r2SCAN run on rutile SnO2, Be_i migration, path: the lowest for long-range travel along one line, charge +2 (remark: not checked against measurements) finished: energy barrier to migration with the cell volume changed hydrostatically by -1.5% = 0.782 eV, energy barrier to migration with the cell volume changed hydrostatically by +1.5% = 0.763 eV, hopping barrier for (001) biaxial strain of -2% = 0.855 eV, hopping barrier for (001) biaxial strain of +2% = 0.673 eV, diffusion barrier for the most favourable orientation under uniaxial [100] loading, strain -1% = 0.770 eV, diffusion barrier for the most favourable orientation under uniaxial [100] loading, strain +1% = 0.751 eV
binary-encounter-Bethe (BEB) theory on G0W0 levels//ωB97X-D3(BJ) run on gaseous CoCl(OH), name: chloro(hydroxo)cobalt (remark: not checked against measurements) finished: total cross section for ionization by electron impact at 100 eV = 8.57 Å², total cross section for ionization by electron impact at 200 eV = 7.43 Å², total cross section for ionization by electron impact at 500 eV = 4.78 Å², total cross section for ionization by electron impact at 1000 eV = 3.03 Å²
HSE06 on r2SCAN geometries run on amorphous gallium zinc oxide with an atomic Ga:Zn ratio of 2:1, O atom (bonded to 2 Ga and 1 Zn; 3.28 Å from the defect) at an O vacancy holding two H (charge +2; as one H on metal and a hydroxyl; the missing O was bonded to 2 Ga and 1 Zn; nearest metals Ga at 1.8 Å, Ga at 1.9 Å, Zn at 3.2 Å, Ga at 3.4 Å and Ga at 3.5 Å) (remark: such values missed their lab check; a learned potential made the glass) finished: NQCC C_Q for ¹⁷O = 5.66 MHz
harmonic transition-state theory on rev-vdW-DF2 run on Co(CH2CHCH2)(CO)3(ad) → Co(CH2CHCH)(CO)3(ad) + H(ad) on Co/Si-terminated CoSi(100) precovered with CH2CHCH2 at 2.6 × 10¹⁴ cm⁻², slab cell with a surface area of 1.56 nm² (remark: this method missed its lab check on clean surfaces' barriers; any barrier to entering the layer is left out; may be too fast, as any rise to the separated fragments isn't counted) finished: log10 of the reactive sticking probability at 300 °C, assuming no blocking by the layer = 0.0
HSE06-D3(BJ)//r2SCAN+rVV10 run on Ge(110) terminated with one F per outermost Ge atom, etch step (*Ge)GeF3 + H(g) → *Ge• + GeHF3(g) (H• breaking the last Ge-Ge back bond; once the site has reacted with 2 F2), 1.36 nm² slab cell (remark: this method missed its lab check on barriers; a barrierless path may exist; other bonds change too; semilocal DFT tends to lower or remove radicals' barriers) finished: effective barrier including desorption, defined as the largest rise from any state to a later state = 0.62 eV
r2SCAN molecular dynamics run on Sb2Te3, Sb knock-on, tetradymite-type (R-3m), 6-fold Te coordination of the PKA, 140 atoms, 0 K, r2SCAN+rVV10 lattice constants, PKA launched ~3° from the reversed direction of one bond, 3° from the nearest PKA→neighbour bond vector, polar angle 127° from c, passing 0.2 Å from the Te atom 3.2 Å along its path, one run with E_PKA = 22.6 eV finished: number of antimony vacancies remaining = 0.00, number of tellurium vacancies remaining = 1, number of surviving interstitials, off-site atoms and antisites = 2, number of same-species replacements = 0.00, final PKA displacement = 0.1 angstrom
r2SCAN ΔSCF on r2SCAN+rVV10 geometries run on bare a-Al2O3, Ga atom (bonded to 2 C, and to O of the surface) of intact adsorbed GaMe3, coverage 0.90 × 10¹⁴ cm⁻² (remark: its lab check passed, but had no case like this; one small patch, and a learned potential made the glass; partly dissociated, with a bond stretched by over 18%; its calibration, in a metal, may not carry over; at best metastable, as a reacted form is lower) finished: BE(Ga 2p3/2) relative to E_vac of the surface prior to adsorption (single-line experimental calibration) = 1123.28 eV
HSE06 on r2SCAN geometries run on amorphous In-Ga oxide (In:Ga = 2:1), O atom (bonded to 2 In and 1 Ga at 1.87 to 2.21 Å), defect-free, quenched sample 4 (remark: such values missed their lab check; a learned potential made the glass) finished: NQCC C_Q for ¹⁷O = 3.10 MHz
r2SCAN+rVV10 run on β-Si3N4(0001) with 6.0 NH2 and 6.0 NH per nm², etch step (*N)Si(OH)3 + H2O(g) → *NH + Si(OH)4(g) (H2O breaking the last Si-N back bond, with a neighbouring group of the surface as the proton's relay; once the site has reacted with 2 H2O), 1.50 nm² cell finished: zero-point energy correction to the barrier relative to the adsorbed reactant = -0.18 eV, ΔZPE (separated reactants → TS) = -0.07 eV, zero-point vibrational energy (ZPVE) correction to the pre-reaction adsorption energy = 0.11 eV, ΔZPE of reaction (isolated reactants to isolated products) = 0.02 eV
LAK on r2SCAN geometries run on Si_Zn-doped MgZnO2 (Pmc2_1, 3.12% of Zn sites, 6.6×10^20 cm^-3), ordered alloy, neutral dopants in a periodic supercell, undoped r2SCAN lattice parameters, without SOC (remark: not checked against measurements) finished: v_doped/v_undoped (band velocity at the Fermi surface, supercell folding corrected) = 1, unfolded spectral weight at the Fermi level = 95 %, projection of the band onto Si atoms at the Fermi surface = 0.5 %, contribution of the replaced host atom to the band at the Fermi surface before doping = 1.0 %
r2SCAN on r2SCAN+rVV10 geometries run on bare anatase TiO2(101), C atom (bonded to 3 H and Al; C-Al 1.95 Å) of intact adsorbed AlMe2Cl, coverage 0.86 per nm² finished: ground-state Bader charge of C = -0.70 e, Bader charge on core-ionised C, counting the hole's positive charge = -1.34 e, Bader electrons gained by the adsorbate upon core-hole creation (overestimates the charge transfer) = 0.12
HSE06 on r2SCAN geometries run on amorphous indium zinc oxide with an atomic In:Zn ratio of 5:1, O atom (bonded to 3 In; 1.79 Å from the defect) at interstitial H (charge -1; as a hydroxyl; nearest metals Zn at 2.5 Å, In at 2.6 Å, In at 2.9 Å, In at 2.9 Å and In at 3.0 Å) (remark: such values missed their lab check; a learned potential made the glass; it may ionize in a larger cell; metals trap two of the electrons, and in HSE06 such forms are almost never as stable as charge +1) finished: NQCC C_Q for ¹⁷O = 4.03 MHz